Calculated properties

Formula & System & Method & Magnetic moment within the TiO's atomic spheres (at 9.2 fs) [μB] & Magnetic moment within the TiO's atomic spheres (at 19.35 fs) [μB] & Magnetic moment within the TiO's atomic spheres (at 30.47 fs) [μB] & Magnetic moment within the TiO's atomic spheres (at 43.15 fs) [μB] & Magnetic moment within the TiO's atomic spheres (at 60.35 fs) [μB] & Magnetic moment within the TiO's atomic spheres (at 79.23 fs) [μB] \\
\hline
initially clean TiN(100) with 5.6/nm² of its N exchanged for O & recoil ejection of TiO from the surface, collective outward surface-normal recoil of 11.17 eV on TiO with its co-shared ligands, 3 Ti-N, 1 Ti-O and 4 O-Ti substrate bonds, Ti 0.27 Å below the highest atom, 0.71 nm² cell, 0 K, one trajectory & r2SCAN molecular dynamics & 0.78 & 1.18 & 1.45 & 1.34 & 1.24 & 1.74 \\